With ωB97M-V//ωB97X-D3(BJ), we obtain for the gas-phase dissociation MoMeF3⁺ → MoMeF2⁺ + F (remark: not checked against measurements) a dissociation energy at 0 K of 4.74 eV.
With ωB97M-V//ωB97X-D3(BJ), we obtain for the dissociation of gaseous VO$_{2}$(OH)⁻ into VO$_{2}$⁻ and OH (remark: not checked against measurements; unsure, as CCSD(T) disagrees) a dissociation energy at 0 K of 5.13 eV.
With ωB97M-V//ωB97X-D3(BJ), we obtain for the gas-phase dissociation IrBr⁺ → Ir⁺ + Br (remark: not checked against measurements; includes a large, rough spin-orbit shift; a ground state's spin is unsure) a dissociation energy at 0 K of 3.01 eV.
With ωB97M-V//ωB97X-D3(BJ), we obtain for the gas-phase dissociation Zr(NMe2)2(OH)⁺ → Zr(NMe2)(OH) + NMe2⁺ (remark: not checked against measurements; a ground state's spin is unsure; spin-contaminated; the ion is taken intact, though it has a lower isomer) a dissociation energy at 0 K of 7.24 eV.
With ωB97M-V//ωB97X-D3(BJ), we obtain for the gas-phase dissociation WOF4(OMe2)⁺ (in loosely held pieces) → WF4(OMe2) + O⁺ (remark: not checked against measurements) a dissociation energy at 0 K of 10.56 eV.
With ωB97M-V//ωB97X-D3(BJ), we obtain for the gas-phase reaction Zn(SH)⁺ → Zn + SH⁺ (remark: not checked against measurements) a dissociation energy at 0 K of 3.48 eV.
With ωB97M-V//ωB97X-D3(BJ), we obtain for the gas-phase dissociation InCl(NEt2)⁺ → InCl + NEt2⁺ (rearranged) (remark: not checked against measurements; the ion is at best metastable) a dissociation energy at 0 K of -1.28 eV.
With ωB97M-V//ωB97X-D3(BJ), we obtain for the gas-phase dissociation BMe2I⁻ → BMeI⁻ + CH3 (remark: not checked against measurements; the ion is at best metastable) a dissociation energy at 0 K of 3.37 eV.
Calculations on the gas-phase dissociation AlH2(nBu)⁻ → AlH(nBu) + H⁻ with ωB97M-V//ωB97X-D3(BJ) (remark: not checked against measurements) yield a dissociation energy at 0 K of 3.02 eV.
With ωB97M-V//ωB97X-D3(BJ), we obtain for the gas-phase dissociation ScH(vinyl)2⁻ (rearranged) → ScH(vinyl)⁻ + C2H3 (remark: not checked against measurements; spin-contaminated) a dissociation energy at 0 K of 3.46 eV.
With ωB97M-V//ωB97X-D3(BJ), we obtain for the gas-phase dissociation TiF4(SMe2)⁺ (in loosely held pieces) → TiF4⁺ + Me2S (remark: not checked against measurements) a dissociation energy at 0 K of 6.04 eV.
With ωB97M-V//ωB97X-D3(BJ), we obtain for F⁻ formation from gas-phase SF$_{3}$⁻ by neutral loss of SF$_{2}$ (remark: not checked against measurements) a dissociation energy at 0 K of 2.06 eV.
Calculations on the gas-phase dissociation Hf(tBu)(OMe)3⁺ → Hf(tBu)(OMe)2 + OCH3⁺ (rearranged) with ωB97M-V//ωB97X-D3(BJ) (remark: not checked against measurements) yield a dissociation energy at 0 K of 5.56 eV.
With ωB97M-V//ωB97X-D3(BJ), we obtain for the unimolecular decomposition of the isolated MnO(OH)$_{2}$ cation to MnO(OH) + OH⁺ (remark: not checked against measurements; a ground state's spin is unsure; spin-contaminated) a dissociation energy at 0 K of 6.11 eV.
With ωB97M-V//ωB97X-D3(BJ), we obtain for the gas-phase dissociation WOF2⁻ → WOF + F⁻ (remark: not checked against measurements) a dissociation energy at 0 K of 4.38 eV.
With ωB97M-V//ωB97X-D3(BJ), we obtain for the gas-phase dissociation MoCpH⁺ → MoH + Cp⁺ (remark: not checked against measurements) a dissociation energy at 0 K of 5.12 eV.
With ωB97M-V//ωB97X-D3(BJ), we obtain for the gas-phase dissociation Sb(iPr)Cl2⁺ → SbCl2⁺ + iPr (remark: not checked against measurements) a dissociation energy at 0 K of 1.88 eV.
With ωB97M-V//ωB97X-D3(BJ), we obtain for bond cleavage in isolated MoF$_{2}$(NH$_{2}$)⁻ giving MoF$_{2}$ + NH$_{2}$⁻ (remark: not checked against measurements; a ground state's spin is unsure) a dissociation energy at 0 K of 3.84 eV.
Calculations on H⁻ formation from gas-phase IrO$_{2}$H$_{2}$⁻ by neutral loss of IrO$_{2}$H with ωB97M-V//ωB97X-D3(BJ) (remark: not checked against measurements; a ground state's spin is unsure) yield a dissociation energy at 0 K of 2.99 eV.
Calculations on the gas-phase dissociation ZnMe2(NMe3)⁺ → ZnMe(NMe3) + CH3⁺ with ωB97M-V//ωB97X-D3(BJ) (remark: not checked against measurements) yield a dissociation energy at 0 K of 5.40 eV.
Calculations on the gas-phase dissociation Ge(allyl)2⁻ (rearranged) → Ge(allyl) + allyl⁻ with ωB97M-V//ωB97X-D3(BJ) (remark: not checked against measurements) yield a dissociation energy at 0 K of 2.01 eV.
With ωB97M-V//ωB97X-D3(BJ), we obtain for bond cleavage in isolated GeF$_{3}$(NH$_{2}$)⁻ giving GeF$_{3}$ + NH$_{2}$⁻ (remark: not checked against measurements) a dissociation energy at 0 K of 3.93 eV.
Calculations on F⁺ elimination from RuF(CO)$_{4}$⁺ in vacuum to yield Ru(CO)$_{4}$ with ωB97M-V//ωB97X-D3(BJ) (remark: not checked against measurements) yield a dissociation energy at 0 K of 13.56 eV.
Calculations on gas-phase fragmentation of the RuH$_{2}$⁻ anion to RuH⁻ and atomic hydrogen with ωB97M-V//ωB97X-D3(BJ) (remark: not checked against measurements; spin-contaminated) yield a dissociation energy at 0 K of 3.02 eV.